Ga3YN4 (Cm, No. 8); r2SCAN; mean bond length between the Y site and its 4 nearest neighbours: 2.179 Å
ScYAl2N4 (Pm, No. 6); PBEsol; mean bond length between the Y site and its 4 nearest neighbours: 2.183 Å
YGa2AlN4 (Pm); LDA; mean bond length between the Y site and its 4 nearest neighbours: 2.176 Å
YAl3N4 (Pm, No. 6); PBE; mean bond length between the Y site and its 4 nearest neighbours: 2.202 Å
Y2In3BN6 (Cm, No. 8); PBE; mean bond length between the Y site and its 4 nearest neighbours: 2.289 Å
InYAlN3 (Cm); PBE; mean bond length between the Y site and its 4 nearest neighbours: 2.233 Å
In2YAlN4 (Cm, No. 8); PBE; mean bond length between the Y site and its 4 nearest neighbours: 2.241 Å
La3YO6 (Cm, No. 8); LDA; mean bond length between the Y site and its 4 nearest neighbours: 2.223 Å